Calculated properties

reaction Ir(CH2CHCH2)(CO)3(a) → Ir(CH2CCH2)(CO)3(a) + H(a) on IrSi(011), Si termination, b < a < c axis convention
functional: r²SCAN+rVV10//rev-vdW-DF2
remark: the same calculation in rev-vdW-DF2 missed its lab check
activation barrier from the adsorbed reactant: 1.55 eV
energy of the transition state relative to the gas-phase reactant: -1.98 eV

loss of one H atom from adsorbed SiHCl2 to the surface, forming SiCl2* and H*, on Si-terminated MoSi2(112) in the tetragonal phase
functional: RPBE//rev-vdW-DF2
activation barrier from the adsorbed reactant: 0.68 eV

RuO(acac)* → RuO* + acac* on Ru(10-15), acac: acetylacetonate
functional: r²SCAN+rVV10//rev-vdW-DF2
remark: the same calculation in rev-vdW-DF2 missed its lab check
activation barrier from the adsorbed reactant: 0.93 eV

elementary step MoO2Br2* → MoOBr2* + O* on Si-covered Mo(110) with 10.7 preadsorbed Si atoms per nm², surface cell area 1.12 nm²
functional: r²SCAN+rVV10//rev-vdW-DF2
remark: the same calculation in rev-vdW-DF2 missed its lab check on clean surfaces' barriers; an adsorbed state may be short-lived; the barrier may be far too high, as the path may not begin at the reactant's lowest pose; only an estimate, as no saddle converged
activation barrier from the adsorbed reactant: 0.91 eV

reaction acac* → CH3C(O)CHC(CH2)O* + H* on Si-terminated PtSi(011) (axes b < a < c), acac: acetylacetonate
functional: optB88-vdW//rev-vdW-DF2
remark: the same calculation in rev-vdW-DF2 missed its lab check
activation barrier from the adsorbed reactant: 0.42 eV

Mo(NH3)Cl2_ads → MoCl2_ads + NH3_ads on Mo2N(001) (β phase, Mo/N surface termination)
functional: RPBE//rev-vdW-DF2
activation barrier from the adsorbed reactant: 0.84 eV

loss of one H atom from adsorbed WO(OH) to the surface, forming WO2* and H*, on Si-terminated WSi2(112) in the tetragonal phase
functional: rev-vdW-DF2
remark: this method missed its lab check
activation barrier from the adsorbed reactant: 0.84 eV

scission of surface-bound Al(CH3)Cl2 into surface-bound AlCl2 and CH3 on the Al/Ni termination of NiAl(110)
functional: rev-vdW-DF2
remark: this method missed its lab check
activation barrier from the adsorbed reactant: 0.72 eV
energy of the transition state relative to the gas-phase reactant: -0.82 eV

reaction Ti(CH3)2Cp2* → Ti(cyclo[CCHCHCHCH])(CH3)2(Cp)* + H* on Al-terminated Al3Ti(110)
functional: RPBE//rev-vdW-DF2
remark: it probably has a faster way to split; the reactant is unbound in this method, so this means little
activation barrier from the adsorbed reactant: 1.63 eV

decomposition of surface-bound IrO(CH2CHCH2) to surface-bound Ir(CH2CHCH2) and oxygen adatom on Ir(211)
functional: RPBE//rev-vdW-DF2
remark: the barrier may be too low, as DFT didn't follow the whole path
activation barrier from the adsorbed reactant: 0.27 eV

reaction Ni(Me-amd)* → Ni(CH3NC(CH3)NCH2)* + H* on Ni-terminated δ-Ni2Si(100) (axes b < a < c), Me-amd: N,N'-dimethylacetamidinate
functional: rev-vdW-DF2
remark: this method missed its lab check; the barrier may be too low, as DFT didn't follow the whole path
activation barrier from the adsorbed reactant: 0.82 eV

chlorine transfer from adsorbed SiCl2OCH(CH2N(CH3)2)(CH3) to the Ni/Si-terminated NiSi(111) surface leaving adsorbed SiClOCH(CH2N(CH3)2)(CH3)
functional: optB88-vdW//rev-vdW-DF2
remark: the same calculation in rev-vdW-DF2 missed its lab check
activation barrier from the adsorbed reactant: 0.20 eV

Ni(CH3N(CH3)CH2C(CH3)O)* → Ni* + CH3N(CH3)CH2C(CH3)O* on Ni(111)
functional: RPBE//rev-vdW-DF2
remark: close to its periodic image, so may depend on the cell's size
activation barrier from the adsorbed reactant: 1.53 eV

splitting of Ta(CH3O)4* into Ta(CH3O)3* and CH3O* on the TaSi2(10-12) surface with silicon as the outermost layer
functional: rev-vdW-DF2
remark: this method missed its lab check
activation barrier from the adsorbed reactant: 0.69 eV

decomposition of surface-bound CHCHCHCHCO to surface-bound CCHCHCHCO and hydrogen adatom on Rh(111)
functional: optB88-vdW//rev-vdW-DF2
remark: the same calculation in rev-vdW-DF2 missed its lab check
activation barrier from the adsorbed reactant: 0.68 eV

CH3N* → CH2N* + H* on the Si/Ti-terminated C54-TiSi2(131) surface (lattice parameters a < b < c)
functional: r²SCAN+rVV10//rev-vdW-DF2
remark: the same calculation in rev-vdW-DF2 missed its lab check
activation barrier from the adsorbed reactant: 0.85 eV

the reaction SiFI* → SiI* + F* on Si-terminated MnP-type RhSi(011) (axes b < a < c)
functional: RPBE//rev-vdW-DF2
activation barrier from the adsorbed reactant: 0.52 eV

the reaction SiClN(CH3)2* → SiN(CH3)2* + Cl* on Co/Si-terminated CoSi(100)
functional: RPBE//rev-vdW-DF2
remark: the saddle has no imaginary mode on a rigid slab; an earlier saddle may be higher; the top lies below the separated reactants or products
activation barrier from the adsorbed reactant: 0.33 eV

CH2NH(ads) → CHNH(ads) + H(ads) on HfSi(210) (Si termination, b < c < a setting)
functional: r²SCAN+rVV10//rev-vdW-DF2
remark: the same calculation in rev-vdW-DF2 missed its lab check
activation barrier from the adsorbed reactant: 0.73 eV
energy of the transition state relative to the gas-phase reactant: -1.28 eV

decomposition of surface-bound C2H4 to surface-bound CH2CH and hydrogen adatom on Cu(111)
functional: rev-vdW-DF2
remark: this method missed its lab check
activation barrier from the adsorbed reactant: 1.40 eV
energy of the transition state relative to the gas-phase reactant: 0.98 eV

cleavage of adsorbed TiHNF into adsorbed TiHF and one N adatom on the (N,Ti)-terminated (100) face of TiN
functional: RPBE//rev-vdW-DF2
activation barrier from the adsorbed reactant: 3.07 eV

surface reaction O2_ads → 2 O_ads at the Al/Ir-terminated (110) surface of IrAl
functional: rev-vdW-DF2
remark: this method missed its lab check; it probably has a faster way to split; the saddle is mainly another motion than the bond's breaking
activation barrier from the adsorbed reactant: 0.07 eV
energy of the transition state relative to the gas-phase reactant: -1.22 eV

the reaction NO* → N* + O* on Co(0001)
functional: r²SCAN+rVV10//rev-vdW-DF2
remark: the same calculation in rev-vdW-DF2 missed its lab check
activation barrier from the adsorbed reactant: 0.91 eV

AlH2(N(CH3)3)* → AlH(N(CH3)3)* + H* on Al-terminated Al3Ta(110)
functional: r²SCAN+rVV10//rev-vdW-DF2
remark: the same calculation in rev-vdW-DF2 missed its lab check; the saddle is mainly another motion than the bond's breaking; the top lies below the separated reactants or products
activation barrier from the adsorbed reactant: 0.55 eV